r2SCAN meta-GGA predicts that a crystalline Ta3Os/amorphous HfSiO4 stack, with 4.5 interfacial O atoms per nm² (remark: a learned potential made the glass; this method failed its lab check) has an effective gate work function φ_m,eff of 4.414 eV.
r2SCAN meta-GGA gives a crystalline NbZr/amorphous ZrO2 stack, with 4.5 interfacial O atoms per nm² (remark: a learned potential made the glass) a work function of the metal surface exposed by separating the interface of 3.413 eV and a work of separation with slabs frozen at the interface geometry of 3.186 J/m^2.
r2SCAN with HSE06 band edges gives GaSb(100) with a TiRe overlayer (remark: this method failed its lab check) a Schottky barrier Φ_n of 0.66 eV and a Schottky barrier Φ_p of -0.13 eV.
r2SCAN+rVV10 predicts that Pca21 ZrO2(110) on top of Pm-3m NiAl(110) (remark: an idealized interface; this method failed its lab check) has a static (relaxed-ion) inverse interfacial capacitance of 0.7 m²/F and an interface contribution to EOT (relaxed ions) of 0.3 angstrom.